At the LDA (VWN) level, the (110) surface of TiTaRu2 (P4/mmm) (4.4 Å film) shows a density of states within about 0.2 eV of the Fermi level of 0.800 states/eV per atom.
According to DFT (PBEsol), Al₂AsPO₈ (I-4, tetragonal) (remark: doubtful: it includes the strain energy of another functional's geometry) has an energy of mixing from AlAsO4 and AlPO4 in the I-4 structure of 1.583 meV/atom.